DFT results

Mg/Mo co-substituted HfO2 (monoclinic, P21/c) with cation fractions of 3.12% and 3.12%, respectively, zero external stress, random alloy modelled by one Hf30MgMoO64 SQS by r2SCAN+rVV10 -> mean Born effective charge of Mg 2.39 e, mean Born effective charge of Hf 5.16 e, mean Born effective charge of Mo 6.31 e, mean Born effective charge of O -2.55 e